Simulation summary

With HSE06 ΔSCF on r²SCAN geometries, we obtain for an O atom (neighbours Zn at 1.90 Å (which has 4 O), Zn at 1.95 Å (4 O), In at 2.08 Å (5 O), Zn at 2.15 Å (3 O); 3.63 Å from the defect) at an O vacancy holding one H (charge +1; as H on metal; the missing O was bonded to 2 In and 1 Ga; nearest metals Ga at 1.9 Å, In at 2.4 Å, In at 2.9 Å, Zn at 3.3 Å and Zn at 4.0 Å) in a-InGaZnO4 at a low density of 4.75 g/cm³ (remark: not checked against measurements; a learned potential made the glass; without the cell's charged background, about 0.2 eV higher per unit of positive charge) an O 1s binding energy relative to the average for oxygen in the defect-free film of -0.23 eV.